First-principles data

[scalar-relativistic r²SCAN] isolated system of one neutral sulfur atom and one neutral krypton atom, lowest state found, E(AB) − E(A) − E(B) (remark: not checked against measurements): interaction energy (1.1 Å apart) = 77.71 eV, interaction energy (1.2 Å apart) = 50.88 eV, interaction energy (1.3 Å apart) = 33.02 eV, interaction energy (1.4 Å apart) = 21.31 eV, interaction energy (1.5 Å apart) = 13.70 eV, interaction energy (1.6 Å apart) = 8.794 eV
[scalar-relativistic Hartree-Fock] isolated system of one neutral barium atom and one neutral bismuth atom, lowest state found, E(AB) − E(A) − E(B) (remark: not checked against measurements): interaction energy (0.9 Å apart) = 640.7 eV, interaction energy (1 Å apart) = 414.2 eV, interaction energy (1.1 Å apart) = 274.6 eV
[scalar-relativistic CCSD(T)] isolated system of one neutral strontium atom and one neutral tellurium atom, lowest state found, E(AB) − E(A) − E(B) (remark: not checked against measurements): interaction energy (1.5 Å apart) = 40.62 eV, interaction energy (1.6 Å apart) = 28.53 eV, interaction energy (1.8 Å apart) = 13.94 eV, interaction energy (2 Å apart) = 5.704 eV, interaction energy (2.2 Å apart) = 1.206 eV, interaction energy (2.4 Å apart) = -1.083 eV
[scalar-relativistic MP2] isolated system of one neutral vanadium atom and one neutral tungsten atom, lowest state found, E(AB) − E(A) − E(B) (remark: not checked against measurements; lacks spin-orbit coupling, which matters here; less sure, as one determinant describes the pair poorly; far from CCSD(T), as second order isn't enough): interaction energy (1.8 Å apart) = -8.282 eV
[scalar-relativistic LDA] an isolated pair of neutral Si and Rh atoms, lowest electronic state found, relative to the separate atoms (remark: not checked against measurements): interaction energy (0.5 Å apart) = 1170.9 eV, interaction energy (0.6 Å apart) = 666.3 eV, interaction energy (0.7 Å apart) = 402.4 eV, interaction energy (0.8 Å apart) = 249.9 eV, interaction energy (0.9 Å apart) = 154.8 eV, interaction energy (1 Å apart) = 93.15 eV
[scalar-relativistic PBE0] an isolated pair of neutral Br and Ba atoms, lowest electronic state found, relative to the separate atoms (remark: not checked against measurements): interaction energy (0.3 Å apart) = 11267.5 eV, interaction energy (0.35 Å apart) = 7674.3 eV, interaction energy (0.4 Å apart) = 5269.3 eV, interaction energy (0.45 Å apart) = 3733.8 eV, interaction energy (0.5 Å apart) = 2743.7 eV, interaction energy (0.6 Å apart) = 1589.5 eV
[scalar-relativistic ωB97M-V] isolated system of one neutral zinc atom and one neutral bismuth atom, lowest state found, E(AB) − E(A) − E(B) (remark: not checked against measurements; lacks spin-orbit coupling, which matters here): interaction energy (1.8 Å apart) = 6.349 eV, interaction energy (2 Å apart) = 2.532 eV, interaction energy (2.2 Å apart) = 0.937 eV, interaction energy (2.4 Å apart) = 0.366 eV, interaction energy (2.6 Å apart) = -0.008 eV, interaction energy (2.8 Å apart) = -0.129 eV
[scalar-relativistic ωB97M-V] isolated system of one neutral aluminum atom and one neutral thallium atom, lowest state found, E(AB) − E(A) − E(B) (remark: not checked against measurements; lacks spin-orbit coupling, which matters here): interaction energy (1.6 Å apart) = 10.88 eV, interaction energy (1.8 Å apart) = 4.380 eV, interaction energy (2 Å apart) = 1.247 eV, interaction energy (2.2 Å apart) = -0.214 eV, interaction energy (2.4 Å apart) = -0.823 eV
[scalar-relativistic MP2] isolated system of one neutral calcium atom and one neutral titanium atom, lowest state found, E(AB) − E(A) − E(B) (remark: not checked against measurements): interaction energy (2.4 Å apart) = 1.355 eV
[scalar-relativistic r²SCAN] isolated system of one neutral silver atom and one neutral cadmium atom, lowest state found, E(AB) − E(A) − E(B) (remark: not checked against measurements): interaction energy (0.8 Å apart) = 623.4 eV, interaction energy (0.9 Å apart) = 390.5 eV, interaction energy (1 Å apart) = 252.7 eV, interaction energy (1.1 Å apart) = 165.2 eV, interaction energy (1.2 Å apart) = 109.7 eV, interaction energy (1.3 Å apart) = 72.39 eV
[scalar-relativistic Hartree-Fock] isolated system of one neutral hydrogen atom and one neutral rubidium atom, lowest state found, E(AB) − E(A) − E(B) (remark: not checked against measurements): interaction energy (2 Å apart) = -0.385 eV
[scalar-relativistic LDA] an isolated pair of neutral Na and Ca atoms, lowest electronic state found, relative to the separate atoms (remark: not checked against measurements): interaction energy (1.5 Å apart) = 9.958 eV, interaction energy (1.6 Å apart) = 7.164 eV, interaction energy (1.8 Å apart) = 4.017 eV, interaction energy (2 Å apart) = 2.461 eV, interaction energy (2.2 Å apart) = 1.568 eV, interaction energy (2.4 Å apart) = 0.898 eV
[scalar-relativistic LDA] isolated system of one neutral helium atom and one neutral magnesium atom, lowest state found, E(AB) − E(A) − E(B) (remark: not checked against measurements): interaction energy (1.2 Å apart) = 4.828 eV, interaction energy (1.3 Å apart) = 3.407 eV, interaction energy (1.4 Å apart) = 2.485 eV, interaction energy (1.5 Å apart) = 1.867 eV, interaction energy (1.6 Å apart) = 1.437 eV, interaction energy (1.8 Å apart) = 0.891 eV
[scalar-relativistic PBE0] isolated system of one neutral sodium atom and one neutral chromium atom, lowest state found, E(AB) − E(A) − E(B) (remark: not checked against measurements): interaction energy (1.6 Å apart) = 5.101 eV, interaction energy (1.8 Å apart) = 2.423 eV, interaction energy (2 Å apart) = 1.008 eV, interaction energy (2.2 Å apart) = 0.204 eV, interaction energy (2.4 Å apart) = -0.252 eV, interaction energy (2.6 Å apart) = -0.491 eV
[scalar-relativistic LDA] isolated system of one neutral strontium atom and one neutral hafnium atom, lowest state found, E(AB) − E(A) − E(B) (remark: not checked against measurements; lacks spin-orbit coupling, which matters here): interaction energy (1.8 Å apart) = 7.664 eV, interaction energy (2 Å apart) = 2.926 eV, interaction energy (2.2 Å apart) = 0.948 eV, interaction energy (2.4 Å apart) = 0.131 eV, interaction energy (2.6 Å apart) = -0.421 eV, interaction energy (2.8 Å apart) = -0.767 eV
[scalar-relativistic r²SCAN] isolated system of one neutral ruthenium atom and one neutral bismuth atom, lowest state found, E(AB) − E(A) − E(B) (remark: not checked against measurements; lacks spin-orbit coupling, which matters here): interaction energy (2 Å apart) = 1.381 eV, interaction energy (2.2 Å apart) = -1.125 eV, interaction energy (2.4 Å apart) = -1.871 eV
[scalar-relativistic CCSD(T)] isolated system of one neutral helium atom and one neutral lanthanum atom, lowest state found, E(AB) − E(A) − E(B) (remark: not checked against measurements): interaction energy (0.8 Å apart) = 66.79 eV, interaction energy (0.9 Å apart) = 44.03 eV, interaction energy (1 Å apart) = 30.00 eV, interaction energy (1.1 Å apart) = 20.94 eV, interaction energy (1.2 Å apart) = 14.79 eV, interaction energy (1.3 Å apart) = 10.47 eV
[scalar-relativistic MP2] isolated system of one neutral rhodium atom and one neutral tantalum atom, lowest state found, E(AB) − E(A) − E(B) (remark: not checked against measurements; lacks spin-orbit coupling, which matters here; less sure, as one determinant describes the pair poorly): interaction energy (1.1 Å apart) = 127.6 eV
[scalar-relativistic CCSD(T)] isolated system of one neutral sulfur atom and one neutral iron atom, lowest state found, E(AB) − E(A) − E(B) (remark: not checked against measurements): interaction energy (0.2 Å apart) = 7957.3 eV, interaction energy (0.25 Å apart) = 5040.8 eV, interaction energy (0.3 Å apart) = 3293.2 eV, interaction energy (0.35 Å apart) = 2237.6 eV, interaction energy (0.4 Å apart) = 1562.9 eV, interaction energy (0.45 Å apart) = 1119.3 eV
[scalar-relativistic CCSD(T)] isolated system of one neutral sodium atom and one neutral tellurium atom, lowest state found, E(AB) − E(A) − E(B) (remark: not checked against measurements; the basis may hold a barely bound electron too tightly): interaction energy (0.2 Å apart) = 10212.8 eV, interaction energy (0.4 Å apart) = 2076.6 eV
[scalar-relativistic PBE0] isolated system of one neutral aluminum atom and one neutral rubidium atom, lowest state found, E(AB) − E(A) − E(B) (remark: not checked against measurements): interaction energy (0.5 Å apart) = 1006.4 eV, interaction energy (0.6 Å apart) = 574.7 eV, interaction energy (0.7 Å apart) = 342.6 eV, interaction energy (0.8 Å apart) = 219.5 eV, interaction energy (0.9 Å apart) = 149.3 eV, interaction energy (1 Å apart) = 104.6 eV
[scalar-relativistic ωB97M-V] an isolated pair of neutral Xe and Lu atoms, lowest electronic state found, relative to the separate atoms (remark: not checked against measurements): interaction energy (2.6 Å apart) = 1.300 eV, interaction energy (2.8 Å apart) = 0.696 eV, interaction energy (3 Å apart) = 0.376 eV, interaction energy (3.25 Å apart) = 0.170 eV, interaction energy (3.5 Å apart) = 0.065 eV, interaction energy (3.75 Å apart) = 0.009 eV
[scalar-relativistic CCSD(T)] an isolated pair of neutral H and Pd atoms, lowest electronic state found, relative to the separate atoms (remark: not checked against measurements): interaction energy (0.25 Å apart) = 602.9 eV, interaction energy (0.3 Å apart) = 412.9 eV, interaction energy (0.35 Å apart) = 289.0 eV, interaction energy (0.4 Å apart) = 204.4 eV, interaction energy (0.45 Å apart) = 145.8 eV, interaction energy (0.5 Å apart) = 105.0 eV
[scalar-relativistic LDA] isolated system of one neutral beryllium atom and one neutral iodine atom, lowest state found, E(AB) − E(A) − E(B) (remark: not checked against measurements): interaction energy (0.125 Å apart) = 9665.6 eV, interaction energy (0.15 Å apart) = 7058.9 eV, interaction energy (0.2 Å apart) = 4164.5 eV, interaction energy (0.25 Å apart) = 2624.8 eV, interaction energy (0.35 Å apart) = 1201.6 eV, interaction energy (0.4 Å apart) = 867.8 eV
[scalar-relativistic ωB97M-V] isolated system of one neutral arsenic atom and one neutral krypton atom, lowest state found, E(AB) − E(A) − E(B) (remark: not checked against measurements): interaction energy (0.3 Å apart) = 7704.7 eV, interaction energy (0.35 Å apart) = 5170.6 eV, interaction energy (0.4 Å apart) = 3618.1 eV, interaction energy (0.45 Å apart) = 2579.5 eV, interaction energy (0.5 Å apart) = 1892.5 eV, interaction energy (0.6 Å apart) = 1080.0 eV
[scalar-relativistic Hartree-Fock] isolated system of one neutral titanium atom and one neutral copper atom, lowest state found, E(AB) − E(A) − E(B) (remark: not checked against measurements): interaction energy (1.1 Å apart) = 49.10 eV, interaction energy (1.2 Å apart) = 32.11 eV, interaction energy (1.3 Å apart) = 21.58 eV, interaction energy (1.4 Å apart) = 14.96 eV, interaction energy (1.5 Å apart) = 10.54 eV, interaction energy (1.6 Å apart) = 7.513 eV
[scalar-relativistic Hartree-Fock] an isolated pair of neutral Cr and Re atoms, lowest electronic state found, relative to the separate atoms (remark: not checked against measurements): interaction energy (0.7 Å apart) = 681.9 eV, interaction energy (0.8 Å apart) = 383.0 eV, interaction energy (0.9 Å apart) = 221.7 eV
[scalar-relativistic CCSD(T)] an isolated pair of neutral Na and Ni atoms, lowest electronic state found, relative to the separate atoms (remark: not checked against measurements): interaction energy (1.8 Å apart) = 0.513 eV, interaction energy (2 Å apart) = -0.650 eV, interaction energy (2.2 Å apart) = -1.212 eV
[scalar-relativistic LDA] an isolated pair of neutral Rh and Tl atoms, lowest electronic state found, relative to the separate atoms (remark: not checked against measurements; lacks spin-orbit coupling, which matters here): interaction energy (1.1 Å apart) = 188.4 eV, interaction energy (1.2 Å apart) = 121.8 eV, interaction energy (1.3 Å apart) = 78.28 eV, interaction energy (1.4 Å apart) = 49.72 eV, interaction energy (1.5 Å apart) = 30.89 eV, interaction energy (1.6 Å apart) = 18.46 eV
[scalar-relativistic Hartree-Fock] isolated system of one neutral neon atom and one neutral germanium atom, lowest state found, E(AB) − E(A) − E(B) (remark: not checked against measurements): interaction energy (0.15 Å apart) = 10680.2 eV, interaction energy (0.2 Å apart) = 6136.4 eV, interaction energy (0.25 Å apart) = 3936.1 eV, interaction energy (0.3 Å apart) = 2587.9 eV, interaction energy (0.35 Å apart) = 1750.5 eV, interaction energy (0.4 Å apart) = 1222.7 eV
[scalar-relativistic ωB97M-V] an isolated pair of neutral Co and Sn atoms, lowest electronic state found, relative to the separate atoms (remark: not checked against measurements): interaction energy (0.3 Å apart) = 8479.2 eV, interaction energy (0.35 Å apart) = 5716.1 eV, interaction energy (0.4 Å apart) = 3986.3 eV, interaction energy (0.45 Å apart) = 2878.0 eV, interaction energy (0.5 Å apart) = 2078.6 eV, interaction energy (0.6 Å apart) = 1099.8 eV
[scalar-relativistic CCSD(T)] an isolated pair of neutral Li and Pt atoms, lowest electronic state found, relative to the separate atoms (remark: not checked against measurements): interaction energy (0.125 Å apart) = 9656.8 eV, interaction energy (0.15 Å apart) = 6856.2 eV, interaction energy (0.2 Å apart) = 3783.0 eV, interaction energy (0.25 Å apart) = 2310.1 eV, interaction energy (0.3 Å apart) = 1516.5 eV, interaction energy (0.35 Å apart) = 1037.8 eV